DFT results

Crystal, Space group, Theory, Result
La6Si11, P21/c, r2SCAN, per-atom electron population of the occupied La(5d) states 2.3; La 5d-band center vs. EF (occupied states) -2.62 eV; per-atom electron population of the occupied La(4f) states 0.2; La 4f-band center vs. EF (occupied states) -1.76 eV; per-atom electron population of the occupied Si(3p) states 2.8; Si 3p-band center vs. EF (occupied states) -3.49 eV
GdMnGe2O7, Cmme, r2SCAN+U, per-atom electron population of the occupied Gd(5d) states 1.1; DOS-weighted average of E − E_VBM over occupied Gd 5d states -3.10 eV; per-atom electron population of the occupied Gd(4f) states 7.1; DOS-weighted average of E − E_VBM over occupied Gd 4f states -2.23 eV; per-atom electron population of the occupied Mn(3d) states 4.9; DOS-weighted average of E − E_VBM over occupied Mn 3d states -3.41 eV
La2TiAu3Ge4, P-4m2, r2SCAN, per-atom electron population of the occupied La(5d) states 2.1; La 5d-band center vs. EF (occupied states) -2.88 eV; per-atom electron population of the occupied La(4f) states 0.2; La 4f-band center vs. EF (occupied states) -1.99 eV; per-atom electron population of the occupied Ti(3d) states 2.8; Ti 3d-band center vs. EF (occupied states) -1.49 eV
aluminogermanate sodalite Na4Al3Ge3O12Br, -, r2SCAN, per-atom electron population of the occupied Al(3p) states 0.7; DOS-weighted average of E − E_VBM over occupied Al 3p states -2.79 eV; per-atom electron population of the occupied Ge(4s) states 0.5; DOS-weighted average of E − E_VBM over occupied Ge 4s states -6.80 eV; per-atom electron population of the occupied Ge(4p) states 1.0; DOS-weighted average of E − E_VBM over occupied Ge 4p states -3.62 eV
ZrPd8In2, C2/m, r2SCAN, per-atom electron population of the occupied Zr(4d) states 2.7; Zr 4d-band center vs. EF (occupied states) -3.12 eV; per-atom electron population of the occupied Pd(4d) states 9.3; Pd 4d-band center vs. EF (occupied states) -2.90 eV; per-atom electron population of the occupied In(5s) states 1.1; In 5s-band center vs. EF (occupied states) -6.35 eV
Sc5As2P2, Cmce, r2SCAN, per-atom electron population of the occupied P(3p) states 4.0; P 3p-band center vs. EF (occupied states) -3.89 eV
CdSbO2I, P21/m, r2SCAN, per-atom electron population of the occupied O(2p) states 5.1; DOS-weighted average of E − E_VBM over occupied O 2p states -3.93 eV; per-atom electron population of the occupied I(5p) states 5.5; DOS-weighted average of E − E_VBM over occupied I 5p states -2.19 eV
Ba12Pd5Ag, C2/m, r2SCAN+rVV10, per-atom electron population of the occupied Ba(5p) states 6.0; Ba 5p-band center vs. EF (occupied states) -14.38 eV; per-atom electron population of the occupied Pd(4d) states 9.7; Pd 4d-band center vs. EF (occupied states) -3.04 eV; per-atom electron population of the occupied Ag(4d) states 9.9; Ag 4d-band center vs. EF (occupied states) -5.38 eV
La2IrAu, R-3m, r2SCAN, per-atom electron population of the occupied Au(5d) states 9.6; Au 5d-band center vs. EF (occupied states) -4.89 eV
Hf6NS, R-3, r2SCAN, per-atom electron population of the occupied Hf(5d) states 2.9; Hf 5d-band center vs. EF (occupied states) -1.96 eV; per-atom electron population of the occupied N(2p) states 4.1; N 2p-band center vs. EF (occupied states) -5.43 eV; per-atom electron population of the occupied S(3p) states 4.3; S 3p-band center vs. EF (occupied states) -6.32 eV
TlErTe2, R-3m, r2SCAN+rVV10, per-atom electron population of the occupied Te(5p) states 4.5; DOS-weighted average of E − E_VBM over occupied Te 5p states -2.87 eV
Na3CrN3, Cmc21, r2SCAN, per-atom electron population of the occupied Cr(3d) states 4.3; DOS-weighted average of E − E_VBM over occupied Cr 3d states -3.60 eV; per-atom electron population of the occupied N(2p) states 4.2; DOS-weighted average of E − E_VBM over occupied N 2p states -2.34 eV
Sc8AsSe4S3, R-3m, r2SCAN, per-atom electron population of the occupied Sc(3d) states 1.9; Sc 3d-band center vs. EF (occupied states) -3.34 eV; per-atom electron population of the occupied As(4s) states 1.5; As 4s-band center vs. EF (occupied states) -11.94 eV; per-atom electron population of the occupied As(4p) states 4.1; As 4p-band center vs. EF (occupied states) -3.68 eV
Cs2CePd3F12, R-3m, r2SCAN, per-atom electron population of the occupied Cs(5p) states 6.0; DOS-weighted average of E − E_VBM over occupied Cs 5p states -6.42 eV; per-atom electron population of the occupied Ce(5d) states 1.2; DOS-weighted average of E − E_VBM over occupied Ce 5d states -3.61 eV; per-atom electron population of the occupied Ce(4f) states 0.8; DOS-weighted average of E − E_VBM over occupied Ce 4f states -2.63 eV
C17H13N3O, P-1, r2SCAN+rVV10, per-atom electron population of the occupied N(2p) states 3.6; DOS-weighted average of E − E_VBM over occupied N 2p states -4.60 eV
Ni(OH)2, P-3m1, r2SCAN+U+rVV10, per-atom electron population of the occupied Ni(3d) states 8.2; DOS-weighted average of E − E_VBM over occupied Ni 3d states -2.42 eV; per-atom electron population of the occupied O(2p) states 5.2; DOS-weighted average of E − E_VBM over occupied O 2p states -3.90 eV; per-atom electron population of the occupied H(1s) states 0.3; DOS-weighted average of E − E_VBM over occupied H 1s states -6.67 eV
Sr5Al5Bi, P-6m2, r2SCAN, per-atom electron population of the occupied Al(3p) states 2.7; Al 3p-band center vs. EF (occupied states) -2.41 eV; per-atom electron population of the occupied Bi(6s) states 1.8; Bi 6s-band center vs. EF (occupied states) -10.91 eV; per-atom electron population of the occupied Bi(6p) states 4.7; Bi 6p-band center vs. EF (occupied states) -2.38 eV
TiPd3Zn2, P4/mmm, r2SCAN, per-atom electron population of the occupied Ti(3d) states 2.8; Ti 3d-band center vs. EF (occupied states) -1.88 eV; per-atom electron population of the occupied Pd(4d) states 9.4; Pd 4d-band center vs. EF (occupied states) -3.55 eV; per-atom electron population of the occupied Zn(3d) states 10; Zn 3d-band center vs. EF (occupied states) -7.53 eV
Ta3Ru4Ge, Pmmm, r2SCAN, per-atom electron population of the occupied Ta(5d) states 3.8; Ta 5d-band center vs. EF (occupied states) -3.69 eV; per-atom electron population of the occupied Ru(4d) states 7.3; Ru 4d-band center vs. EF (occupied states) -3.40 eV; per-atom electron population of the occupied Ge(4s) states 1.4; Ge 4s-band center vs. EF (occupied states) -9.94 eV
Dy2NiSn6, Cmmm, r2SCAN, per-atom electron population of the occupied Dy(5d) states 2.3; Dy 5d-band center vs. EF (occupied states) -2.27 eV; per-atom electron population of the occupied Ni(3d) states 8.9; Ni 3d-band center vs. EF (occupied states) -2.10 eV; per-atom electron population of the occupied Sn(5s) states 1.4; Sn 5s-band center vs. EF (occupied states) -7.42 eV
NbCo4In, F-43m, r2SCAN, per-atom electron population of the occupied Nb(4d) states 4.4; Nb 4d-band center vs. EF (occupied states) -2.85 eV; per-atom electron population of the occupied Co(3d) states 7.8; Co 3d-band center vs. EF (occupied states) -2.80 eV; per-atom electron population of the occupied In(5s) states 1.1; In 5s-band center vs. EF (occupied states) -7.30 eV
Sr2MgAg4In3, P-4m2, r2SCAN, per-atom electron population of the occupied Ag(4d) states 9.8; Ag 4d-band center vs. EF (occupied states) -5.10 eV; per-atom electron population of the occupied In(5s) states 1.5; In 5s-band center vs. EF (occupied states) -5.54 eV; per-atom electron population of the occupied In(5p) states 2.8; In 5p-band center vs. EF (occupied states) -2.03 eV
Cs4RbK3Br8, R-3m, r2SCAN+rVV10, per-atom electron population of the occupied Br(4p) states 5.8; DOS-weighted average of E − E_VBM over occupied Br 4p states -0.38 eV
BaCu4Ga2, I4/mcm, r2SCAN, per-atom electron population of the occupied Ga(4p) states 2.9; Ga 4p-band center vs. EF (occupied states) -2.68 eV
Sc2NiIrGa4, Amm2, r2SCAN, per-atom electron population of the occupied Ga(4s) states 1.1; Ga 4s-band center vs. EF (occupied states) -6.91 eV; per-atom electron population of the occupied Ga(4p) states 2.4; Ga 4p-band center vs. EF (occupied states) -3.33 eV
YGaGe, I41md, r2SCAN, per-atom electron population of the occupied Y(4d) states 2.2; Y 4d-band center vs. EF (occupied states) -2.63 eV; per-atom electron population of the occupied Ga(4s) states 1.0; Ga 4s-band center vs. EF (occupied states) -8.33 eV; per-atom electron population of the occupied Ga(4p) states 2.3; Ga 4p-band center vs. EF (occupied states) -4.26 eV
BiTaO4, Cm, r2SCAN, per-atom electron population of the occupied O(2p) states 4.9; DOS-weighted average of E − E_VBM over occupied O 2p states -2.57 eV
Y2Ru5Al9, I4/mmm, r2SCAN, per-atom electron population of the occupied Y(4d) states 2.4; Y 4d-band center vs. EF (occupied states) -2.74 eV; per-atom electron population of the occupied Ru(4d) states 7.6; Ru 4d-band center vs. EF (occupied states) -2.67 eV; per-atom electron population of the occupied Al(3p) states 2.1; Al 3p-band center vs. EF (occupied states) -3.67 eV
CeMgSbN, P4/nmm, r2SCAN, per-atom electron population of the occupied Sb(5p) states 4.4; DOS-weighted average of E − E_VBM over occupied Sb 5p states -2.18 eV; per-atom electron population of the occupied N(2p) states 3.7; DOS-weighted average of E − E_VBM over occupied N 2p states -2.57 eV
Ca2NiFeO6, C2/m, r2SCAN+U, per-atom electron population of the occupied Ni(3d) states 8.0; Ni 3d-band center vs. EF (occupied states) -3.68 eV; per-atom electron population of the occupied Fe(3d) states 5.6; Fe 3d-band center vs. EF (occupied states) -5.76 eV; per-atom electron population of the occupied O(2p) states 5.1; O 2p-band center vs. EF (occupied states) -2.41 eV
Zn2MnPd2O8, C2/m, r2SCAN, per-atom electron population of the occupied Zn(3d) states 9.9; DOS-weighted average of E − E_VBM over occupied Zn 3d states -4.93 eV; per-atom electron population of the occupied Mn(3d) states 4.8; DOS-weighted average of E − E_VBM over occupied Mn 3d states -3.74 eV; per-atom electron population of the occupied Pd(4d) states 7.8; DOS-weighted average of E − E_VBM over occupied Pd 4d states -4.00 eV
NaCrSe2, R-3m, r2SCAN, per-atom electron population of the occupied Cr(3d) states 4.7; DOS-weighted average of E − E_VBM over occupied Cr 3d states -2.07 eV; per-atom electron population of the occupied Se(4p) states 4.8; DOS-weighted average of E − E_VBM over occupied Se 4p states -2.59 eV